First-principles data

Ti2PSe2, two-dimensional structure
functional: HSE06+D3(BJ)
calculated band gap: 0.00 eV

NbVC2 (Pmmn), 2 + 2 superlattice
functional: PBEsol
K_0: 317 GPa

HfAg (P4/nmm)
functional: LDA
remark: doubtful: it includes the strain energy of another functional's geometry
formation enthalpy: -0.14 eV/atom

Nb2Mo2C3 (R-3m), 2 + 2 superlattice
functional: r2SCAN
mass density: 8.185 g/cm^3
average distance from each atom to its closest neighbor: 2.162 angstrom
a: 3.129 angstrom
unit cell dimension c: 29.70 angstrom
average bond length from Mo to its 3 closest atoms: 2.179 angstrom
average bond length from Nb to its 3 closest atoms: 2.135 angstrom

Sr4CaCdN2Bi2 (P4/mmm), 2 + 2 superlattice
functional: PET-MAD-S 1.6 (machine-learned potential)
average volume per atom: 26.2 Å3/atom

ordered YSn0.5Ge0.5 (C2/m), 4 + 4 superlattice
functional: PBEsol
average volume per atom: 24.3 Å3/atom

ScSe (P63/mmc)
functional: MS-PBEl
density of states within about 0.4 eV of the Fermi energy: 0.488 states/eV per atom

ordered Ba0.5Sr0.5O (P-6m2), 3 + 3 superlattice
functional: rigid-ion Morse (force field)
shear modulus (VRH average): 30.92 GPa
modulus of elasticity (Hill average): 79.75 GPa
Poisson's ratio from the Hill-averaged bulk and shear moduli: 0.290
polycrystalline longitudinal sound velocity: 4.306 km s⁻¹
isotropic aggregate V_S: 2.343 km s⁻¹
Θ_D (elastic): 291.9 K